Calculated properties

Within evGW0@r2SCAN, Mg2CdZn3Te6 (P3m1) (biaxial ε∥ = +0.8%, (0001) plane) is found to have a calculated band gap of 2.45 eV. CaMg3Se4 (Pm-3m) was studied in PBE0, where its calculated band gap equals 3.01 eV. B2 YCd was studied in r2SCAN+D3(BJ), where its calculated band gap equals 0.00 eV. MgBe2S3 (Cc) was studied in HSE06, where its calculated band gap equals 4.13 eV. Cd4Co (I4/m) was studied in LDA, where its calculated band gap equals 0.00 eV. Within HSE06, Pt3Ag2Cu (P-3m1) (+1% strain applied along the [11-20] axis) is found to have a calculated band gap of 0.00 eV. MnCo7 (Fm-3m) was studied in HSE03, where its calculated band gap equals 0.00 eV. TaW3 (Immm) (biaxial ε∥ = -1%, (001) plane) was studied in HSE06, where its calculated band gap equals 0.00 eV.